Calculated properties

Task: estimate the PBEsol result for Pd2Ni in Pnma ((010)-layered antiferromagnetic order).
Answer: DOS within ~0.4 eV of EF 1.812 states/eV per atom, highest spin magnetic moment among all atomic sites 0.661 μ_B and energy with respect to the ferromagnetically initialized state 56.43 meV per Ni atom

Task: estimate the GAM result for LuV4Cu3O12 in Im-3.
Answer: DOS within ~0.4 eV of EF 0.367 states/eV per atom, spin polarization near the Fermi level 77.17 % and highest spin magnetic moment among all atomic sites 0.957 μ_B

Q: What does LDA give for Au2SnSb in Fd-3m (remark: doubtful: the k-mesh, or the interpolation on it, may be too coarse)?
A: The DOS within ~0.4 eV of EF is 0.417 states/eV per atom.

Task: estimate the r2SCAN result for Ti3MoCo2Si2Ge in Pm.
Answer: DOS within ~0.4 eV of EF 0.535 states/eV per atom

Q: What does HISS give for W2Ru4IrPt in P1?
A: The DOS within ~0.4 eV of EF is 0.264 states/eV per atom.

Q: What does r2SCAN give for Ta2WN3 in P3 (-4.5% equibiaxial strain in (0001), other strain components zero)?
A: The DOS within ~0.4 eV of EF is 0.358 states/eV per atom, the E_strained − E_unstrained is 123.2 meV per atom and the avg. in-plane stress (+ = tension) is -42.41 GPa.

Q: What does r2SCAN give for Nb3CrC2N2 in P3m1 (spin polarisation off)?
A: The DOS within ~0.4 eV of EF is 0.544 states/eV per atom.

Task: estimate the r2SCAN+D3(BJ) result for 4Hb-TaSe2 in P63/mmc (-2.4% biaxial strain in the (10-10) plane).
Answer: DOS within ~0.4 eV of EF 0.519 states/eV per atom, E_strained − E_unstrained 9.463 meV per atom and avg. in-plane stress (+ = tension) -2.899 GPa

Task: estimate the PBEsol+SOC result for NiMn in P4/mmm.
Answer: DOS within ~0.4 eV of EF 1.073 states/eV per atom, highest spin magnetic moment among all atomic sites 2.723 μ_B and highest atom-resolved orbital moment mL in absolute value 0.016 μ_B

Q: What does HSE06+D3(BJ) give for TaW3Se6Te2 in P-6m2 (remark: doubtful: the average over energy may be far from the value at the Fermi level itself, and can even change the other way)?
A: The DOS within ~0.4 eV of EF is 0.226 states/eV per atom.

Task: estimate the PBEsol result for Ti3V3MoFe in R-3.
Answer: DOS within ~0.4 eV of EF 1.248 states/eV per atom

Task: estimate the rev-vdW-DF2 result for MnSnS4 in P2/m (spins ferromagnetic).
Answer: DOS within ~0.4 eV of EF 0.276 states/eV per atom, spin polarization near the Fermi level -23.63 % and highest spin magnetic moment among all atomic sites 2.796 μ_B

Task: estimate the optB88-vdW result for niobium dioxide (NbO2) in P63/mmc.
Answer: DOS within ~0.4 eV of EF 0.675 states/eV per atom

Task: estimate the PBEsol result for VPd3 in Pm-3m (spins up-up-down-down).
Answer: DOS within ~0.4 eV of EF 1.211 states/eV per atom, highest spin magnetic moment among all atomic sites 1.165 μ_B and energy relative to the ferromagnetically initialized solution 88.93 meV per V atom

Q: What does BEEF-vdW give for TiW2 in P63/mmc?
A: The DOS within ~0.4 eV of EF is 0.612 states/eV per atom.

Task: estimate the AM05 result for LiNi2 in Pnma (in the MgNi2 lattice).
Answer: DOS within ~0.4 eV of EF 1.311 states/eV per atom, spin polarization near the Fermi level -53.60 % and highest spin magnetic moment among all atomic sites 0.503 μ_B